Relaxed structures from a DFT study of these cases:
- an O vacancy with added N near the interface of amorphous Al2O3 on amorphous InGaZnO4
- an O vacancy near the interface of amorphous Al2O3 on amorphous InGaZnO4

They can include metastable forms and reference structures, such as a clean host or a free molecule. Learned potentials proposed many of the starting structures, and made any amorphous part.

A periodic cell (Al52Ga20In20NO157Zn20, charge +5), relaxed in r2SCAN:
270
Lattice="11 0 0 0 11 0 0 0 25.6374" pbc="T T T"
O 7.551 9.495 0.22
O 0.28 9.927 0.212
Ga 8.292 3.7 0.296
In 2.572 3.948 0.494
Zn 6.924 0.281 0.605
O 5.645 7.192 0.589
Zn 3.569 0.53 0.654
Ga 5.7 5.311 1.022
O 8.979 5.292 0.996
In 9.405 9.088 0.98
In 10.938 6.143 1.104
In 3.561 7.492 1.08
O 1.397 7.718 1.135
O 5.902 3.238 1.165
O 3.854 5.351 1.402
Zn 10.95 2.944 1.642
O 0.424 1.009 1.728
O 3.177 2.188 1.674
O 9.054 2.643 1.661
O 3.263 9.89 1.672
Zn 1.398 9.626 1.832
O 0.918 4.529 2.154
O 5.77 0.28 2.295
O 8.778 10.568 2.442
Ga 5.633 2.113 2.525
O 9.578 7.533 2.467
O 6.378 5.657 2.8
Zn 8.39 5.796 2.796
Ga 10.327 0.366 3.012
O 4.231 7.747 3.112
Ga 2.795 2.079 3.446
Zn 8.718 2.88 3.539
O 0.302 9.754 3.468
In 4.112 9.936 3.551
Zn 4.856 4.797 3.784
O 0.944 6.753 3.79
O 7.004 2.019 3.852
O 4.541 2.771 3.894
Ga 10.599 7.999 3.931
In 7.296 10.861 3.909
Ga 1.262 4.912 3.97
O 1.498 3.038 4.246
O 9.241 4.601 4.187
Zn 2.774 7.167 4.248
In 5.96 7.398 4.282
O 2.833 0.513 4.455
O 9.977 1.445 4.46
O 3.127 5.236 4.577
O 5.851 9.53 4.57
O 7.851 7.096 5.003
O 2.793 8.922 5.091
Zn 1.351 10.197 5.074
Ga 5.861 2.671 5.419
O 6.13 4.499 5.38
Zn 0.157 2.899 5.608
O 10.481 8.247 5.733
O 8.212 10.208 5.736
O 0.81 4.923 5.944
In 8.197 5.18 5.852
O 4.983 6.967 6.139
In 9.549 0.601 6.421
O 7.067 1.625 6.359
In 2.782 4.174 6.434
Zn 2.978 1.054 6.461
O 4.307 2.506 6.56
In 8.551 8.282 6.644
Zn 0.218 6.615 6.655
O 0.489 10.759 6.706
In 3.743 8.412 6.857
O 9.817 2.641 7.007
O 1.612 2.45 7.054
O 4.268 10.587 7.154
Zn 5.579 5.527 7.324
O 9.348 6.375 7.371
In 6.496 10.908 7.422
O 1.612 7.79 7.582
O 7.34 4.589 7.696
O 7.019 8.941 7.937
Ga 0.641 9.361 7.89
In 7.932 2.647 8.139
O 3.999 4.584 8.112
O 8.449 0.528 8.35
Ga 4.41 2.742 8.518
In 0.199 2.892 8.635
O 6.06 1.893 8.767
O 10.029 9.09 8.808
O 4.029 8.486 8.925
Zn 8.49 5.532 8.978
Ga 3.781 10.469 8.985
O 3.291 1.333 9.231
O 1.881 9.968 9.204
O 5.915 6.23 9.302
O 9.281 3.672 9.541
Zn 2.241 7.802 9.568
In 6.066 8.269 9.626
O 1.597 3.754 9.903
O 5.428 10.41 9.943
O 10.748 1.33 10.047
Zn 1.525 0.585 10.125
In 9.285 10.832 10.111
Ga 4.707 5.272 10.278
Ga 9.951 7.866 10.262
O 4.562 3.426 10.406
O 8.413 6.858 10.386
O 0.57 7.059 10.407
Zn 6.031 1.324 10.539
O 3.21 6.402 10.667
Ga 2.883 2.911 11.037
In 1.279 5.334 11.281
O 7.941 1.045 11.353
In 9.405 2.812 11.484
O 9.729 9.292 11.497
O 2.226 1.341 11.753
O 3.087 9.15 11.773
Zn 4.592 10.324 11.832
Zn 7.567 5.972 11.968
Ga 4.126 7.46 11.952
O 5.715 8.52 11.959
O 5.378 5.845 12.087
O 5.367 0.969 12.324
O 10.788 4.227 12.256
O 7.958 4.13 12.427
O 2.679 4.162 12.405
O 10.202 1.347 12.941
Ga 7.034 0.807 13.028
Ga 1.041 1.245 13.132
Zn 3.93 5.175 13.338
O 8.261 7.526 13.306
Ga 9.736 8.756 13.267
Ga 2.143 8.993 13.353
O 3.212 7.195 13.527
O 0.487 8.054 13.604
Ga 6.63 8.317 13.582
Al 0.17 4.013 13.939
O 6.846 10.166 14.04
O 1.495 10.685 13.962
O 3.795 1.749 14.075
Al 8.031 3.799 14.133
O 7.673 2.019 14.246
O 1.109 2.594 14.389
O 1.103 5.413 14.417
O 9.555 9.88 14.704
In 9.544 1.036 14.941
O 9.648 3.776 14.873
O 7.37 5.25 14.989
Al 0.635 6.999 15.032
O 3.173 9.191 15.012
O 5.698 7.524 15.088
N 3.998 1.807 15.155
O 4.097 5.603 15.271
Al 3.728 7.505 15.3
Al 2.048 10.376 15.689
Al 5.809 5.658 15.768
Al 7.157 10.083 15.777
O 3.014 3.425 15.936
Al 2.23 5.088 15.902
O 10.087 7.263 15.857
Al 8.482 6.458 16.117
O 2.082 6.924 16.105
O 2.37 1.013 16.248
Al 1.376 2.496 16.207
O 7.957 8.465 16.232
Al 9.835 9.059 16.351
O 0.577 9.631 16.381
O 8.281 0.152 16.492
O 10.636 1.859 16.534
O 0.706 4.226 16.602
O 5.673 9.741 16.685
Al 9.886 3.561 16.759
O 5.652 4.259 16.948
Al 6.303 8.069 17.021
O 8.059 2.75 17.211
O 8.939 5.072 17.157
O 6.86 6.385 17.187
O 4.252 7.694 17.272
Al 4.041 3.686 17.354
Al 7.309 4.266 17.639
O 2.821 10.166 17.61
O 2.856 5.068 17.792
Al 4.34 9.419 17.832
Al 7.915 1.148 17.91
O 4.246 2.163 18.129
O 1.589 2.493 18.134
Al 1.086 9.574 18.098
Al 2.834 6.874 18.195
Al 2.683 1.037 18.253
O 10.166 9.098 18.386
Al 1.142 4.265 18.527
O 1.454 7.94 18.55
O 6.441 0.492 18.633
O 10.294 3.452 18.589
O 6.732 8.413 18.727
O 0.928 0.175 18.837
Al 10.907 1.765 18.792
O 0.189 5.734 18.791
O 9.348 0.839 18.889
Al 9.511 5.03 19.226
Al 7.292 6.759 19.233
O 9.024 6.833 19.247
Al 10.774 7.4 19.224
O 7.514 4.776 19.312
Al 5.149 1.493 19.558
O 4.591 9.343 19.61
Al 9.507 10.257 19.656
O 3.513 6.719 19.846
Al 6.396 9.933 19.847
O 3.408 0.777 19.907
O 1.904 4.232 20.249
O 5.98 6.354 20.344
O 6.061 2.798 20.447
O 0.506 1.872 20.509
O 8.028 10.097 20.494
Al 4.877 7.729 20.725
Al 1.006 0.152 20.767
Al 6.165 4.602 20.828
O 2.066 9.705 20.797
O 5.643 0.342 20.919
O 9.806 4.737 20.942
Al 2.97 5.471 20.979
O 0.118 7.462 20.951
Al 3.765 10.352 21.005
O 10.484 10.299 21.067
O 6.227 8.76 21.44
Al 1.348 3.034 21.458
O 4.382 4.548 21.582
Al 1.662 8.157 21.747
Al 6.649 1.663 21.845
Al 0.087 5.79 21.825
O 3.651 8.299 21.956
O 1.873 6.295 22.088
O 8.306 2.347 22.233
Al 7.611 9.606 22.156
O 7.22 4.862 22.294
Al 8.901 4.202 22.396
O 2.712 2.449 22.477
O 1.036 0.393 22.555
O 0.498 4.016 22.618
O 3.88 10.927 22.76
Al 4.146 3.384 22.912
Al 10.624 10.208 22.886
O 7.032 0.107 23.023
O 9.079 9.07 23.002
O 5.625 2.422 23.113
O 9.812 5.936 23.093
Al 2.491 0.86 23.31
O 0.778 8.808 23.254
O 5.034 6.452 23.498
Al 4.16 7.925 23.607
Al 6.584 5.772 23.688
Al 5.372 10.848 23.727
Al 9.286 7.449 23.765
Al 8.747 1.728 23.852
O 10.03 0.538 24.179
O 9.353 3.536 24.184
O 7.585 7.169 24.197
O 5.378 9.138 24.212
Al 0.131 3.965 24.315
O 4.061 3.5 24.681
O 2.856 8.061 24.764
O 2.165 0.568 24.972
Al 5.73 2.688 24.997
Al 1.069 8.391 24.996
O 6.671 4.602 25.059
O 5.208 0.839 25.207
O 7.529 1.973 25.155
O 1.04 5.185 25.179
O 10.286 7.665 25.217
Al 6.551 8.237 25.183
O 0.611 2.619 25.36
Al 0.46 0.774 25.491

A periodic cell (Al52Ga20In20NO157Zn20, charge +4, net moment 1 μB), relaxed in r2SCAN:
270
Lattice="11 0 0 0 11 0 0 0 25.6374" pbc="T T T"
O 7.547 9.482 0.218
O 0.274 9.915 0.217
Ga 8.29 3.686 0.294
In 2.565 3.934 0.495
Zn 6.909 0.263 0.602
O 5.658 7.192 0.628
Zn 3.555 0.523 0.654
Ga 5.694 5.301 1.027
O 8.981 5.277 1.001
In 9.398 9.075 0.982
In 10.936 6.132 1.103
In 3.562 7.483 1.085
O 1.391 7.707 1.14
O 5.879 3.217 1.169
O 3.848 5.343 1.394
Zn 10.94 2.929 1.641
O 0.407 0.994 1.728
O 3.15 2.174 1.68
O 9.04 2.634 1.669
O 3.257 9.886 1.683
Zn 1.393 9.614 1.836
O 0.907 4.515 2.156
O 5.773 0.264 2.301
Ga 5.642 2.096 2.535
O 9.57 7.521 2.474
O 8.776 10.545 2.455
O 6.376 5.633 2.809
Zn 8.388 5.777 2.799
Ga 10.323 0.349 3.022
O 4.226 7.734 3.119
Ga 2.791 2.063 3.457
Zn 8.716 2.865 3.55
O 0.302 9.74 3.477
In 4.105 9.923 3.563
Zn 4.859 4.776 3.801
O 0.941 6.741 3.787
O 7.004 1.999 3.867
O 4.539 2.75 3.897
Ga 10.595 7.985 3.937
In 7.297 10.842 3.923
Ga 1.252 4.897 3.97
O 1.487 3.022 4.248
O 9.234 4.588 4.195
Zn 2.771 7.149 4.254
In 5.957 7.381 4.287
O 2.83 0.5 4.471
O 9.969 1.427 4.471
O 3.121 5.216 4.571
O 5.851 9.509 4.569
O 7.842 7.083 5.028
O 2.788 8.904 5.096
Zn 1.351 10.185 5.084
Ga 5.851 2.648 5.435
O 6.13 4.474 5.386
Zn 0.147 2.888 5.617
O 10.473 8.227 5.737
O 8.212 10.192 5.752
O 0.802 4.916 5.939
In 8.192 5.165 5.865
O 4.966 6.939 6.133
In 9.542 0.591 6.442
O 7.054 1.603 6.378
In 2.773 4.158 6.432
Zn 2.966 1.039 6.508
O 4.296 2.491 6.563
Zn 0.217 6.605 6.67
In 8.553 8.269 6.672
O 0.487 10.747 6.713
In 3.738 8.389 6.865
O 9.8 2.637 7.015
O 1.59 2.448 7.056
O 4.275 10.555 7.146
Zn 5.567 5.517 7.343
O 9.349 6.353 7.387
In 6.488 10.889 7.45
O 1.61 7.782 7.585
O 7.331 4.576 7.705
Ga 0.638 9.351 7.903
O 7.009 8.919 7.957
O 3.98 4.569 8.105
In 7.918 2.633 8.16
O 8.438 0.517 8.368
Ga 4.389 2.735 8.533
In 0.185 2.896 8.649
O 6.045 1.897 8.789
O 10.009 9.08 8.789
O 4.035 8.474 8.928
Zn 8.476 5.513 8.995
Ga 3.783 10.444 8.983
O 3.269 1.298 9.151
O 1.876 9.948 9.218
O 5.891 6.215 9.299
O 9.261 3.653 9.565
Zn 2.238 7.814 9.591
In 6.066 8.252 9.662
O 1.566 3.769 9.922
O 10.767 1.309 10.017
O 5.418 10.407 9.956
Zn 1.552 0.599 10.116
In 9.29 10.841 10.135
Ga 4.692 5.274 10.305
Ga 9.922 7.863 10.251
O 4.521 3.424 10.414
O 8.383 6.856 10.383
O 0.545 7.065 10.387
Zn 6.025 1.304 10.557
O 3.195 6.41 10.669
Ga 2.848 2.962 11.089
In 1.245 5.366 11.304
O 7.925 1.032 11.36
In 9.392 2.809 11.525
O 9.713 9.281 11.488
O 2.27 1.348 11.745
O 3.071 9.139 11.777
Zn 4.556 10.326 11.867
Zn 7.566 5.966 11.998
Ga 4.113 7.444 11.978
O 5.702 8.518 11.967
O 5.365 5.848 12.085
O 5.357 0.958 12.346
O 10.746 4.263 12.269
O 7.925 4.117 12.445
O 2.633 4.223 12.415
O 10.24 1.315 12.89
Ga 7.032 0.784 13.051
Ga 1.093 1.253 13.139
O 8.253 7.523 13.286
Ga 9.735 8.746 13.264
Zn 3.955 5.123 13.387
Ga 2.136 8.986 13.371
O 3.194 7.191 13.54
O 0.476 8.041 13.6
Ga 6.625 8.313 13.593
O 5.157 3.267 13.991
Al 0.14 4.037 13.954
O 6.845 10.154 14.043
O 1.477 10.674 13.954
O 7.744 1.98 14.233
N 4.572 2.279 14.176
Al 7.995 3.785 14.158
O 1.048 2.598 14.376
O 1.078 5.43 14.429
O 9.55 9.875 14.688
In 9.602 1.025 14.924
O 9.62 3.795 14.88
O 7.369 5.269 15.001
O 3.162 9.186 15.018
Al 0.626 7.012 15.054
O 5.702 7.537 15.093
O 4.098 5.641 15.302
Al 3.717 7.504 15.314
Al 2.059 10.41 15.684
Al 5.804 5.665 15.786
Al 7.15 10.095 15.784
O 2.978 3.455 15.877
Al 2.207 5.077 15.916
O 10.069 7.263 15.864
Al 8.476 6.446 16.129
O 2.068 6.925 16.129
Al 1.419 2.496 16.174
O 7.949 8.472 16.228
O 2.296 0.992 16.317
Al 9.821 9.067 16.349
O 0.574 9.606 16.358
O 8.306 0.133 16.493
O 10.63 1.867 16.538
O 0.675 4.232 16.608
O 5.673 9.747 16.696
Al 9.892 3.56 16.762
O 5.647 4.267 16.951
Al 6.303 8.077 17.019
O 8.04 2.741 17.207
O 8.924 5.064 17.178
O 6.858 6.396 17.204
Al 4.023 3.653 17.261
O 4.255 7.691 17.278
O 2.816 10.131 17.621
Al 7.294 4.249 17.65
O 2.841 5.062 17.802
Al 4.336 9.413 17.832
Al 7.927 1.14 17.899
O 4.26 2.156 18.079
Al 1.084 9.568 18.071
Al 2.674 1.038 18.178
O 1.584 2.508 18.151
Al 2.817 6.867 18.18
O 10.149 9.091 18.376
Al 1.148 4.266 18.518
O 6.454 0.492 18.636
O 10.277 3.446 18.598
O 1.44 7.94 18.562
O 6.73 8.419 18.732
O 0.909 0.153 18.842
Al 10.918 1.764 18.771
O 0.182 5.731 18.802
O 9.348 0.841 18.893
Al 9.508 5.025 19.218
Al 7.282 6.757 19.225
Al 10.767 7.4 19.225
O 7.492 4.773 19.322
O 9.014 6.829 19.258
Al 5.141 1.507 19.519
O 4.59 9.348 19.616
Al 9.511 10.257 19.647
O 3.502 6.723 19.84
Al 6.398 9.938 19.838
O 3.402 0.798 19.863
O 1.89 4.236 20.261
O 6.043 2.801 20.447
O 5.975 6.367 20.355
O 0.498 1.86 20.508
O 8.028 10.1 20.495
Al 4.86 7.739 20.713
Al 1.003 0.142 20.753
Al 6.158 4.608 20.819
O 2.095 9.715 20.827
O 5.621 0.35 20.907
O 9.792 4.736 20.942
Al 2.962 5.473 20.973
O 0.119 7.46 20.956
Al 3.78 10.411 20.97
O 10.487 10.275 21.063
Al 1.339 3.025 21.448
O 6.213 8.771 21.449
O 4.377 4.561 21.594
Al 1.676 8.148 21.747
Al 6.629 1.665 21.833
Al 0.082 5.781 21.815
O 3.641 8.229 21.975
O 1.86 6.276 22.096
Al 7.608 9.603 22.15
O 8.292 2.338 22.232
O 7.213 4.853 22.298
Al 8.896 4.189 22.389
O 2.707 2.44 22.475
O 1.022 0.389 22.554
O 0.477 3.991 22.616
O 3.876 10.919 22.752
Al 4.137 3.383 22.91
Al 10.624 10.195 22.876
O 7.021 0.101 23.02
O 9.073 9.06 23.002
O 5.618 2.421 23.116
O 9.815 5.924 23.099
Al 2.482 0.848 23.302
O 0.777 8.799 23.259
O 5.032 6.422 23.584
Al 4.154 7.895 23.618
Al 6.589 5.752 23.701
Al 5.363 10.826 23.721
Al 8.729 1.71 23.847
Al 9.286 7.439 23.761
O 10.017 0.523 24.181
O 9.339 3.521 24.188
O 7.587 7.153 24.205
O 5.368 9.12 24.219
Al 0.119 3.95 24.312
O 4.051 3.483 24.684
O 2.853 8.054 24.778
O 2.156 0.557 24.968
Al 5.717 2.669 24.998
Al 1.065 8.383 24.998
O 6.676 4.586 25.076
O 5.196 0.82 25.205
O 7.518 1.955 25.159
O 1.033 5.167 25.181
O 10.281 7.654 25.22
Al 6.545 8.218 25.185
O 0.596 2.605 25.363
Al 0.448 0.761 25.486

A periodic cell (Al52Ga20In20NO157Zn20, charge +5), relaxed in HSE06:
270
Lattice="11 0 0 0 11 0 0 0 25.6374" pbc="T T T"
O 7.55 9.484 0.21
O 0.254 9.918 0.187
Ga 8.281 3.7 0.284
In 2.567 3.95 0.476
Zn 6.894 0.265 0.563
Zn 3.547 0.558 0.637
O 5.629 7.206 0.562
Ga 5.679 5.325 1.005
O 8.979 5.284 0.981
In 3.55 7.494 1.048
In 9.395 9.069 0.963
In 10.933 6.134 1.081
O 1.391 7.714 1.103
O 5.886 3.235 1.157
O 3.835 5.369 1.341
Zn 10.934 2.933 1.608
O 0.386 0.992 1.697
O 3.113 2.206 1.656
O 9.03 2.656 1.66
O 3.256 9.917 1.667
Zn 1.393 9.634 1.792
O 0.886 4.525 2.156
O 5.798 0.29 2.269
O 9.589 7.523 2.439
Ga 5.691 2.111 2.525
O 8.795 10.517 2.463
O 6.351 5.665 2.783
Zn 8.377 5.779 2.778
Ga 10.331 0.344 3.008
O 4.213 7.75 3.08
Ga 2.811 2.08 3.436
O 0.323 9.745 3.449
Zn 8.732 2.857 3.549
In 4.093 9.928 3.533
Zn 4.871 4.769 3.8
O 0.954 6.749 3.781
O 7.017 1.983 3.875
O 4.563 2.747 3.869
Ga 10.612 7.993 3.893
In 7.296 10.83 3.879
Ga 1.27 4.907 3.958
O 9.191 4.596 4.19
Zn 2.778 7.16 4.233
O 1.531 3.041 4.259
In 5.928 7.398 4.26
O 2.837 0.507 4.439
O 9.996 1.425 4.457
O 5.843 9.518 4.506
O 3.135 5.228 4.564
O 7.805 7.092 4.987
O 2.804 8.918 5.086
Zn 1.344 10.176 5.071
Ga 5.874 2.653 5.427
O 6.132 4.477 5.378
Zn 0.175 2.889 5.618
O 10.442 8.233 5.685
O 8.184 10.22 5.735
In 8.165 5.192 5.843
O 0.816 4.925 5.925
O 4.987 6.979 6.134
In 9.539 0.592 6.418
Zn 3.006 1.052 6.433
O 7.082 1.633 6.387
In 2.775 4.154 6.407
O 4.324 2.487 6.546
Zn 0.204 6.625 6.628
In 8.522 8.277 6.591
O 0.462 10.729 6.695
In 3.745 8.419 6.842
O 9.837 2.607 7.022
O 1.623 2.441 7.058
O 4.298 10.585 7.152
Zn 5.564 5.527 7.343
O 9.327 6.392 7.337
In 6.522 10.916 7.434
O 1.598 7.807 7.574
O 7.352 4.589 7.693
O 7.037 8.949 7.94
Ga 0.652 9.378 7.922
In 7.944 2.648 8.144
O 3.983 4.566 8.051
O 8.458 0.524 8.365
Ga 4.42 2.758 8.512
In 0.21 2.852 8.644
O 6.073 1.912 8.782
O 4.021 8.491 8.894
O 10.067 9.11 8.867
Zn 8.531 5.526 8.96
Ga 3.788 10.487 8.97
O 3.318 1.349 9.247
O 1.91 9.989 9.202
O 5.915 6.24 9.33
O 9.296 3.638 9.548
Zn 2.261 7.767 9.545
In 6.027 8.277 9.59
O 1.581 3.743 9.91
O 5.42 10.394 9.943
O 10.771 1.308 10.06
In 9.303 10.83 10.122
Zn 1.554 0.58 10.165
Ga 9.987 7.871 10.295
O 4.557 3.461 10.394
Ga 4.762 5.292 10.379
O 8.504 6.799 10.408
O 0.603 7.056 10.426
Zn 6.056 1.306 10.542
O 3.243 6.417 10.688
Ga 2.89 2.925 11.031
In 1.282 5.322 11.275
O 7.969 1.039 11.369
In 9.423 2.816 11.503
O 9.729 9.29 11.526
O 2.237 1.367 11.779
O 3.094 9.162 11.819
Zn 4.617 10.317 11.845
Zn 7.67 5.979 12.005
Ga 4.121 7.477 11.985
O 5.718 8.513 11.969
O 5.384 5.853 12.144
O 5.393 0.965 12.331
O 10.8 4.232 12.275
O 2.685 4.183 12.392
O 7.986 4.125 12.453
Ga 7.054 0.806 13.036
O 10.219 1.372 12.977
Ga 1.056 1.257 13.159
O 8.266 7.534 13.324
Ga 9.742 8.76 13.295
Zn 3.914 5.189 13.365
Ga 2.146 9.001 13.389
O 3.214 7.202 13.558
O 0.491 8.063 13.638
Ga 6.629 8.314 13.59
Al 0.179 4.017 13.958
O 6.861 10.16 14.047
O 1.505 10.696 13.989
O 3.833 1.737 14.137
Al 8.045 3.794 14.156
O 7.688 2.017 14.256
O 1.129 2.608 14.408
O 1.11 5.416 14.443
O 9.556 9.883 14.732
O 9.659 3.786 14.891
In 9.544 1.036 14.961
O 7.375 5.244 15.012
O 3.169 9.19 15.04
Al 0.642 7 15.056
O 5.707 7.524 15.102
N 4.013 1.805 15.208
O 4.102 5.608 15.296
Al 3.729 7.505 15.326
Al 2.05 10.38 15.717
Al 5.813 5.66 15.784
Al 7.171 10.073 15.783
O 3.024 3.426 15.95
Al 2.233 5.086 15.927
O 10.087 7.259 15.869
Al 8.482 6.457 16.136
O 2.084 6.92 16.132
Al 1.382 2.5 16.224
O 2.378 1.018 16.267
O 7.965 8.462 16.251
Al 9.846 9.048 16.366
O 0.582 9.622 16.397
O 8.265 0.168 16.493
O 10.638 1.864 16.539
O 0.71 4.226 16.619
O 5.68 9.739 16.686
Al 9.891 3.563 16.771
O 5.651 4.262 16.963
Al 6.303 8.068 17.024
O 8.059 2.755 17.221
O 8.941 5.071 17.172
O 6.863 6.386 17.196
O 4.251 7.697 17.277
Al 4.039 3.695 17.372
Al 7.31 4.27 17.645
O 2.823 10.165 17.619
O 2.855 5.07 17.807
Al 4.345 9.421 17.831
Al 7.907 1.153 17.913
O 4.237 2.172 18.148
O 1.586 2.494 18.145
Al 1.09 9.57 18.113
Al 2.83 6.877 18.197
Al 2.68 1.039 18.26
O 10.165 9.095 18.387
Al 1.133 4.265 18.535
O 6.433 0.498 18.634
O 10.293 3.453 18.596
O 1.448 7.934 18.561
O 6.714 8.406 18.733
O 0.922 0.176 18.837
Al 10.905 1.766 18.789
O 0.181 5.732 18.799
O 9.345 0.839 18.882
Al 9.504 5.034 19.225
Al 7.286 6.756 19.236
O 9.016 6.834 19.241
Al 10.765 7.397 19.225
O 7.506 4.782 19.316
Al 5.142 1.49 19.566
O 4.587 9.347 19.608
Al 9.504 10.26 19.647
O 3.518 6.721 19.846
Al 6.387 9.938 19.849
O 3.409 0.762 19.907
O 1.898 4.238 20.252
O 6.047 2.807 20.448
O 5.98 6.356 20.353
O 0.505 1.873 20.505
O 8.024 10.091 20.479
Al 4.881 7.733 20.719
Al 0.992 0.153 20.762
Al 6.154 4.606 20.833
O 2.041 9.699 20.781
O 5.652 0.351 20.923
O 9.793 4.739 20.94
O 0.099 7.459 20.95
Al 2.966 5.477 20.978
Al 3.74 10.326 21
O 10.471 10.304 21.061
O 6.222 8.774 21.434
Al 1.34 3.038 21.452
O 4.37 4.55 21.588
Al 1.64 8.157 21.735
Al 6.646 1.675 21.834
Al 0.078 5.787 21.815
O 3.645 8.326 21.937
O 1.864 6.306 22.073
Al 7.607 9.618 22.144
O 8.294 2.36 22.221
O 7.206 4.865 22.298
Al 8.889 4.213 22.393
O 1.025 0.386 22.544
O 2.697 2.447 22.472
O 0.494 4.024 22.608
O 3.865 10.931 22.742
Al 4.136 3.372 22.902
Al 10.611 10.207 22.875
O 7.041 0.119 23.015
O 9.068 9.069 22.988
O 5.612 2.41 23.105
O 9.803 5.936 23.081
O 0.761 8.806 23.24
Al 2.476 0.856 23.297
O 5.035 6.489 23.474
Al 4.156 7.957 23.589
Al 6.567 5.783 23.684
Al 9.278 7.45 23.748
Al 5.366 10.873 23.692
Al 8.728 1.731 23.833
O 10.01 0.538 24.154
O 9.338 3.539 24.169
O 7.579 7.172 24.183
O 5.378 9.164 24.191
Al 0.116 3.953 24.3
O 4.051 3.495 24.666
O 2.85 8.079 24.744
O 2.143 0.563 24.954
Al 5.718 2.69 24.989
Al 1.056 8.391 24.978
O 7.518 1.983 25.139
O 6.649 4.615 25.057
O 5.193 0.844 25.185
O 1.03 5.156 25.179
O 10.278 7.657 25.199
Al 6.54 8.243 25.156
O 0.579 2.603 25.335
Al 0.435 0.766 25.465
